{"compound": "Si on Ga's site near the interface of Al2O3 on GaN(0001)", "system": "3.5 Å into the GaN from interface 1, the Ga face, (0001), of GaN against Al2O3", "method": "r2SCAN meta-GGA", "remark": "one site in one model; shallow levels aren't counted", "lowest-energy charge state over the entire GaN bandgap [e]": 1}
{"compound": "near-interface V_O–H defect in the SiO₂/GaN(11̄00) stack", "system": "0.7 Å deep in a-SiO₂, measured from interface 1", "method": "r2SCAN meta-GGA", "remark": "one site in one model; shallow levels aren't counted", "lowest-energy charge state over the entire GaN bandgap [e]": 1}
{"compound": "Si on Ga's site near the interface of Si3N4 on the polar faces of GaN", "system": "5.9 Å into the GaN from interface 1, the Ga face, (0001), of GaN against Si3N4", "method": "HSE06 hybrid DFT", "remark": "one site in one model; shallow levels aren't counted", "lowest-energy charge state over the entire GaN bandgap [e]": 1}
{"compound": "near-interface O vacancy in HfO₂/GaN(0001)", "system": "HfO₂/GaN interface #2 (N-polar, (0001̄)), 1.9 Å on the amorphous HfO₂ side, bonded to 2 Hf", "method": "HSE06 hybrid DFT", "remark": "one site in one model; shallow levels aren't counted; a nearby site is lower; a lower state of another sort isn't counted; includes a wider rearrangement of the stack; a lower structure may be missing", "lowest-energy charge state over the entire GaN bandgap [e]": 2}